First-principles data

* bare Mo(110), MoF6 adsorbed on a full inhibitor layer of pyridine (bound by pyridine → C5H4N* + ½ H2; 4.6 per nm²), less one molecule per cell,, 1.54 nm² cell: r²SCAN+rVV10 (remark: not checked against measurements; the inhibitors move aside, over an unknown barrier) molecular E_ads, negative for exothermic adsorption -3.09 eV